Computed values

tetragonal ordered PbS<sub>0.6</sub>Se<sub>0.4</sub> in No. 139 by r2SCAN meta-GGA => ΔE<sub>f</sub> -0.68 eV per atom
La<sub>3</sub>RhSe<sub>2</sub>, (001) slab, with a thickness of about 9 Å, orientation given in the ordered crystal's own axes by HSE06 hybrid DFT => calculated band gap E<sub>g</sub> 0.00 eV
orthorhombic ordered WS<sub>0.5</sub>Se<sub>1.5</sub> in No. 44, neutral Se vacancy (site 3 of 3), periodic cell with 24 atoms by GFN1-xTB (tight binding) (remark: doubtful: it relaxed to a cell whose proportions differ from the given one's by over 8%) => calculated max. energy gap near E<sub>F</sub> 0.231 eV, calculated E<sub>LUMO</sub> − E<sub>HOMO</sub> 0.231 eV
tetragonal ZrNbGa in No. 129 by r2SCAN meta-GGA => ΔE<sub>f</sub> -0.51 eV per atom
tetragonal AgIn<sub>3</sub>Sb<sub>2</sub>Te<sub>2</sub> in No. 115, Hg-for-In substitution (next to 2 Sb and 2 Te), 1-in-12 replacement by r2SCAN+SOC => substitution energy 0.79 eV
Ni2Ge in P-62m, As substituting for Ge (site 1 of 2), 1 in 9 by SCAN+rVV10 => density of states within about 0.4 eV of the Fermi energy 0.353 states/eV per atom
CoSi in Pnma, (100) surface, 10.6 Å film by rMS-RPBEl (remark: doubtful: it includes the strain energy of another functional's geometry) => surface energy per unit area 2.79 J/m2
orthorhombic TaNiGe in No. 62, (100) surface plane, 12.4 Å thick layer by HSE06 hybrid DFT => calculated band gap E<sub>g</sub> 0.00 eV
Ga2B2P3Sb in P1, neutral P vacancy (site 2 of 6), 32-atom cell by HSE06 hybrid DFT => calculated max. energy gap near E<sub>F</sub> 0.225 eV, calculated E<sub>LUMO</sub> − E<sub>HOMO</sub> 0.000 eV
tetragonal ordered Ba<sub>0.5</sub>Ca<sub>0.5</sub> in No. 129, (100) surface plane, 9.3 Å thick layer by PET-OMat-S (machine-learned potential) => surface energy per unit area 0.31 J/m2
orthorhombic MgSiN<sub>2</sub>, Y-for-Mg substitution, 1-in-8 replacement by DFT-LDA (remark: doubtful: it includes the strain energy of another functional's geometry) => substitution energy 1.81 eV
orthorhombic YbCuPbSe<sub>3</sub> in No. 63, neutral interstitial H, periodic cell with 36 atoms by r2SCAN meta-GGA (remark: doubtful) => density of states within about 0.4 eV of the Fermi energy 2.150 states/eV per atom
trigonal BaBePH in No. 156, (11-20) surface plane, 9.9 Å thick layer by HISS => valence band maximum below the vacuum level 4.18 eV
chalcopyrite MgSiAs2 in I-42d, Nb substituting for Mg, 1 in 16 by PBEsol+DMFT => long-time d-shell moment in the paramagnet (maximum over sites) 2.362 μB, largest instantaneous d-shell magnetic moment 2.697 μB
tetragonal ordered Hf<sub>0.25</sub>Zr<sub>0.25</sub>Ti<sub>0.5</sub>N in No. 99, (110) surface plane, 4.4 Å thick layer by MS-B86bl => work function 2.51 eV
orthorhombic SbP<sub>3</sub>S<sub>6</sub> in No. 26 by rev-vdW-DF2 (remark: doubtful: the cell and its end members may not have kept one structure) => enthalpy of mixing ΔH<sub>mix</sub> from the Pnma end members Sb<sub>2</sub>S<sub>3</sub> and P<sub>2</sub>S<sub>3</sub> 29.46 meV per atom